Simulation summary

Ba-In-Bi compound Ba2In3Bi2 (C2/m, No. 12), (100) surface, 11.5 Å film
functional: DFT-r2SCAN
remark: doubtful: it includes the strain energy of another functional's geometry
surface energy σ: 0.38 J m⁻²

magnesium palladium antimonide (Mg2Pd3Sb) (P-3m1, No. 164), (10-10) surface, 11.7 Å film
functional: vdW-DF3-opt1
remark: doubtful: it includes the strain energy of another functional's geometry
surface energy σ: 1.23 J m⁻²

Ir-Rh compound Ir2Rh3 (P2_1/m, No. 11), (010) surface, 7.6 Å film
functional: TM
remark: doubtful: it includes the strain energy of another functional's geometry
surface energy σ: 3.33 J m⁻²

Pb7S5Se2 (P-1, No. 2), (110) surface, 8.2 Å film
functional: DFT-HSE06
surface energy σ: 0.31 J m⁻²

LaSbO4 (C2/c, No. 15), (001) surface, 8.2 Å film
functional: r2SCAN+D4
surface energy σ: 1.29 J m⁻²

scandium zirconium tantalum oxide (ScZrTaO6) (P4_2nm, No. 102), (100) surface, 7.2 Å film
functional: DFT-r2SCAN
surface energy σ: 1.32 J m⁻²

Y-Cu-In compound Y4CuIn (P2_1/m, No. 11), (010) surface, 7.0 Å film
functional: r2SCAN+SOC
remark: doubtful: it includes the strain energy of another functional's geometry
surface energy σ: 1.09 J m⁻²

CdZn3S3Se (Cm, No. 8), (010) surface, 7.8 Å film
functional: r2SCAN+SOC
remark: doubtful: it includes the strain energy of another functional's geometry
surface energy σ: 0.42 J m⁻²